[harmonic transition-state theory on RPBE//rev-vdW-DF2] the reaction SiBrN(CH3)2* → N(CH3)2* + SiBr* on Si-terminated Mo5Si3(110): base-10 logarithm of the forward reaction rate constant in s⁻¹ at 200 °C = 1.7, base-10 logarithm of the forward reaction rate constant in s⁻¹ at 300 °C = 3.4, base-10 logarithm of the forward reaction rate constant in s⁻¹ at 400 °C = 4.7, log₁₀(k_−1/s⁻¹), reverse step, per site with θ = 1 for each reacting adsorbate, T = 300 °C = 2.7
[rev-vdW-DF2//r²SCAN+rVV10] FeF3(01-12) (5-fold-coordinated site), reaction Fe* + 3 F* + 3 CH4(g) → Fe vacancy + Fe(CH3)3(g) + 3 HF(g) at a top Fe atom (originally bonded to 5 F), cell area 1.33 nm² (remark: r2SCAN+rVV10 missed its lab check on which materials etch): ΔE_rxn per atom removed (overall reaction) = 7.99 eV
[RPBE on r²SCAN geometries] NbSi2 in P6222, Au migration by the interstitial mechanism (remark: not checked against measurements): migration barrier in all three dimensions = 0.99 eV, highest saddle-point energy along the Au diffusion path relative to bulk Au = 5.00 eV
[G0W0@ωB97X-D3(BJ)//ωB97X-D3(BJ)] gaseous ZnCl(dmp), name: chloro(3-dimethylaminopropyl)zinc (remark: not checked against measurements): ionization energy of occupied level 2, counted from the highest, degenerate levels grouped = 10.3 eV, ionization energy of occupied level 3, counted from the highest, degenerate levels grouped = 10.5 eV, ionization energy of occupied level 4, counted from the highest, degenerate levels grouped = 10.6 eV, ionization energy of occupied level 5, counted from the highest, degenerate levels grouped = 12.0 eV, ionization energy of occupied level 6, counted from the highest, degenerate levels grouped = 12.1 eV, ionization energy of occupied level 7, counted from the highest, degenerate levels grouped = 12.4 eV
[rev-vdW-DF2] single Rh atom adsorbed on monolayer MoSe2 (remark: the same calculation in r2SCAN+rVV10 missed its lab check on barriers): E_a for hopping along the fast-diffusion direction = 0.822 eV
[HSE06] HfO2 in Pca21, Al on Hf's site next to Ta on Hf's site, charge -1, spin 1/2, about C1 symmetry, nucleus: Al with 6 O at 1.89 to 2.10 Å, part of the defect, 3.73 Å from the atom with the most spin (remark: the electron may be partly the host's own; the isotropic part lacks core polarization): principal ²⁷Al hyperfine coupling of smallest magnitude = -0.21 MHz, aluminum-27 A-tensor principal value ranked second by magnitude = -0.27 MHz, largest-magnitude principal value of the ²⁷Al hyperfine tensor = 0.90 MHz
[HSE06] wurtzite AlN in P63mc, Zn on Al's site, charge +1, spin 1, about Cs symmetry, nucleus: N with 3 Al at 1.91 Å and 1 Zn at 2.15 Å, with the most spin, mean of 2 alike: isotropic hyperfine parameter A_iso of ¹⁴N = 7.37 MHz, dipolar hyperfine coupling T of ¹⁴N (A∥ = A_iso + 2T) = 13.3 MHz, ¹⁴N nuclear quadrupole coupling constant = 5.14 MHz, asymmetry parameter η = 0.05, N↑ − N↓ in the atom's Voronoi cell = 0.569 electrons, s contribution to the site's PAW-sphere spin magnetisation = 0.013 electrons
[RPBE ΔSCF on r²SCAN+rVV10 geometries] bare θ-TaN(0001), ending in Ta, surface Ta atom (bonded to 3 N, and to O and C of the adsorbate; level with the adsorbate-free surface's top heavy atom; Ta-N 2.22 to 2.27 Å, Ta-adsorbate O 2.09 Å, Ta-adsorbate C 2.36 Å) beside reacted acetic acid (split into C2H3O (on Ta), O (on Ta) and H (on Ta)), θ = 1.12 nm⁻² (remark: its lab check passed, but had no case like this; the surface is metastable, as it has a lower form; other products may be lower): Ta 4f7/2 core-level shift with respect to the substrate line = -0.15 eV
[harmonic transition-state theory on RPBE//rev-vdW-DF2] the reaction CHC(O)CO* → CHC(C)O* + O* on Ir(100): base-10 logarithm of the forward reaction rate constant in s⁻¹ at 200 °C = 3.1, base-10 logarithm of the forward reaction rate constant in s⁻¹ at 300 °C = 4.8, base-10 logarithm of the forward reaction rate constant in s⁻¹ at 400 °C = 5.9, log₁₀(k_−1/s⁻¹), reverse step, per site with θ = 1 for each reacting adsorbate, T = 300 °C = 4.8
[HSE06 ΔSCF on r²SCAN+rVV10 geometries] hydroxylated α-Al2O3(0001) (15.3 bridging OH/nm²), C atom (bonded to H and 2 C; one of 6 alike) of intact adsorbed Mg(EtCp)2, θ = 0.73 nm⁻² (remark: not checked against measurements; partly dissociated, with a bond stretched by over 18%): core-level C 1s binding-energy shift (relative to C bonded to H, 2 C and Mg in gaseous Mg(EtCp)2, a mean over 6 such atoms) = -2.97 eV
[RPBE ΔSCF on r²SCAN+rVV10 geometries] pristine CoSi2(111) terminated by a complete Si–Co–Si triple layer, Cl atom (in Cl3Nb; bonded to Nb) of reacted NbCl5 (split into Cl3Nb (on Co and Si) and 2 × Cl (on Si)), θ = 0.91 nm⁻² (remark: its lab check passed, but had no case like this; other products may be lower): Cl 2p3/2 binding energy (referenced to the Fermi level, calibrated to one measured line) = 197.72 eV
[rev-vdW-DF2] reaction SiCl4* → SiCl3* + Cl* on Si-terminated tetragonal MoSi2(112) precovered with 3.6 (Cp) per nm², A = 1.65 nm² (remark: this method missed its lab check on clean surfaces' barriers; the barrier may be too high, as the path starts above the reactants' lowest state; the layer rearranges into a higher form than its reference, and a lower one may exist; the search may have missed a lower arrangement of the layer; the saddle is mainly another motion than the bond's breaking; the clean surface's cell may differ in width): ΔΔE_TS (covered − clean, each vs. gas phase) = 1.95 eV
[LAK on r²SCAN geometries] amorphous Ga2O3, O atom (bonded to 3 Ga; 3.56 Å from the defect) at interstitial H (charge -1; as a hydroxyl; nearest metals Ga at 2.5 Å, Ga at 2.5 Å, Ga at 2.8 Å, Ga at 2.9 Å and Ga at 3.1 Å) (remark: such values missed their lab check; a learned potential made the glass; metals trap two of the electrons): ¹⁷O quadrupolar coupling constant C_Q = 5.64 MHz
[r2SCAN] cubic Y2O3 in Ia-3, Zr on Y's site next to a vacancy of Y, in its lowest form at each charge (remark: not checked against measurements): lowest eigenvalue of the elastic dipole tensor in charge state -2, with the Fermi level at the VBM (positive for lattice expansion) = -2.3 eV, elastic dipole P_mid (intermediate eigenvalue, positive for outward expansion of the crystal), charge -2, E_F = VBM = 1.1 eV, maximum eigenvalue of the elastic dipole tensor P_ij for q = -2 and E_F = E_VBM (positive = expansive) = 9.7 eV
[r²SCAN+rVV10//rev-vdW-DF2] breakdown of SiCl2SiCl3 already adsorbed on Si/Ti-terminated Ti5Si3(0001) into SiCl3* and SiCl2* (remark: not checked against measurements; run without spin, with rev-vdW-DF2's change with spin added; the program warned about an electronic state): ΔE_rxn (species adsorbed separately) = -2.16 eV
[HISS] an O vacancy with added NH near the interface of amorphous HfO2 on amorphous SiO2, 1.2 Å into the amorphous HfO2 from interface 1 (remark: one site in one model; the passivant doesn't stay bonded at the defect; includes a wider rearrangement of the stack; an unsure charge correction; its depth differs with its charge; the same calculation in HSE06 missed its lab check): Fermi level above the amorphous HfO2 VBM at which charge states +6 and +5 have equal formation energy = 2.00 eV, Fermi level above the amorphous HfO2 VBM at which charge states +5 and 0 have equal formation energy = 2.53 eV